trigonal SnGe2SeTe2 in #156, substitutional Sb on the Se site (Sb_Se), 1/4 substitution
functional: PET-OMAD-S (machine-learned potential)
substitution energy: 0.92 eV

Cd2MgSe3 in I-4m2, (100) surface, 4.3 Å film
functional: DFT-LDA
theoretical band gap Eg: 2.15 eV